[r2SCAN] Bi12GeO20 (I23, no. 197): low-frequency dielectric constant = 37.5; vs observed: static permittivity = 38 (constant strain)